Calculated properties

Crystal  System  Functional  Bader charge of Ru (ground state) [e]  Bader charge of Ru (with the core hole, counting its charge) [e]
0.25 ML O(hcp)/Ru(0001)-(2×2)  surface Ru atom (bonded to H and 9 Ru; 1.2 Å below the adsorbate-free surface's top heavy atom; one of 2 alike) beside intact adsorbed SiMe3(NEt2), coverage 0.99 per nm²  r2SCAN on r2SCAN+rVV10 geometries  0.01  -0.26